Calculations on a two-dimensional crystal of Mo1 S3 Te1 W1 (Pmn21) (N = 2 layers) with vdW-DF2 (remark: doubtful) yield an ionization energy of 6.2 eV. Calculations on a (11-20)-cut slab of Hg2 S5 Zn3 (thickness: approx. 8 Å, indexing: ordered cell, substitution: Se for outermost S) with PBE0@PBE yield an ionization energy of 6.8 eV. With DFT (LDA), we obtain for a sheet of skippenite (Bi2Se2Te) (R-3m) (2 layers) an ionization energy of 5.7 eV. With DFT-PBEsol, we obtain for lonsdaleite elemental silicon(0001) surface (15.9 Å layer with hydrogen surface passivation) an ionization energy of 4.5 eV. Calculations on a two-dimensional crystal of S1 Se1 Sn2 (P21/m) (1-layer) with PBE0@PBE yield an ionization energy of 4.9 eV. Calculations on a two-dimensional crystal of H1 Si3 (P-3m1) (1-layer) with HSE06@PBE yield an ionization energy of 5.0 eV. With DFT (LDA), we obtain for the (11-20) surface of Zn2SeTe (P3m1) (10.3 Å film) an ionization energy of 5.6 eV. With HSE06@PBE, we obtain for Mg1 O2 Zn1(110) surface (P4/mmm) (slab thickness = 8.4 Å) an ionization energy of 5.8 eV. With DFT-HSE06, we obtain for the (010) surface of TiSiN2O (Cc) (5.8 Å film) an ionization energy of 6.1 eV. Calculations on the (100) surface of GaAl3N4 (Pmn21) (7.8 Å film) with PBE0@PBE yield an ionization energy of 7.0 eV. With DFT (LDA), we obtain for the (101) facet of argutite (germanium oxide) (slab thickness = 9.6 Å) an ionization energy of 7.8 eV. Calculations on a two-dimensional crystal of Ge2 S5 Sc2 with WC yield an ionization energy of 6.0 eV. With DFT-PBEsol, we obtain for zinc-blende carborundum(110) surface (9.2 Å layer with hydrogen surface passivation) an ionization energy of 5.1 eV. Calculations on Cl6 Cs1 K1 Sn1(110) surface (F-43m) (slab thickness = 14.9 Å) with PBE+D3(BJ) yield an ionization energy of 7.3 eV. With HSE06@PBE, we obtain for Mg3 O4 Zn1(010) surface (C2/m) (slab thickness = 4.5 Å) an ionization energy of 5.6 eV. With HSE06@PBE, we obtain for Hg2 Mg1 Te3(100) surface (I-4m2) (slab thickness = 4.6 Å) an ionization energy of 5.7 eV. With DFT-PBEsol, we obtain for the (110) facet of germanium (Ge) (10.1 Å layer with hydrogen surface passivation) an ionization energy of 4.3 eV. Calculations on Ge1 N2 O1 Si1(010) surface (Cc) (slab thickness = 8.5 Å) with PBE0@PBE yield an ionization energy of 7.9 eV. Calculations on K1 Li1 S2 Zn1(100) surface (I-4m2) (slab thickness = 5.9 Å) with MS2 yield an ionization energy of 4.6 eV. Calculations on alpha-quartz silicon dioxide(0001) surface (slab thickness = 5.5 Å) with DFT-PBEsol yield an ionization energy of 8.3 eV. In the lab, SiO2 (amorphous) shows an ionisation energy of 9.4 eV. With DFT-PBE, we obtain for a (11-20)-cut slab of Mg1 Se2 Zn1 (roughly 8 Å in thickness, outermost Se sites occupied by O) an ionization energy of 5.7 eV. With DFT-PBE, we obtain for wurtzite cuprous chloride(10-10) surface (slab thickness = 13.2 Å) (remark: doubtful: the cells may differ in a second way, such as a distortion that only some of them made, so their differences needn't come from the stated change) an ionization energy of 5.4 eV. With SCAN, we obtain for Hg1 Se1 Te1 Zn1(11-20) surface (P3m1) (slab thickness = 10.8 Å) an ionization energy of 5.5 eV. Calculations on Ag1 Hf1 Rb1 Te3(010) surface (P21/m) (slab thickness = 12.5 Å) with PW91 yield an ionization energy of 4.7 eV. With HSE06@PBE, we obtain for the (001) surface of SnOS (P213) (5.7 Å film) an ionization energy of 6.8 eV. With DFT-PBEsol, we obtain for the (10-10) surface of wurtzite BP (P63mc) (5.5 Å film) an ionization energy of 5.4 eV. With HSE06@PBE, we obtain for zircon-type hafnium orthosilicate(110) surface (slab thickness = 7.0 Å) an ionization energy of 9.1 eV. Calculations on a sheet of ZnCoBr4 with DFT-HSE06 yield an ionization energy of 7.5 eV. Calculations on a two-dimensional crystal of magnesium tetrahydroaluminate (MgAl2H8) (P-3m1) (1-layer) with HSEsol yield an ionization energy of 8.7 eV. Calculations on a (100)-cut slab of hafnium dioxide (HfO2) (roughly 9 Å in thickness, outermost Hf sites occupied by Sn) with DFT-PBEsol yield an ionization energy of 5.5 eV. With DFT-PBE, we obtain for a (110) film of InAs (about 9 Å thick, with P for the outermost As) an ionization energy of 5.0 eV. Calculations on a (001)-cut slab of stannic oxide (SnO2) (around 8 Å in thickness) with DFT-PBEsol yield an ionization energy of 6.5 eV.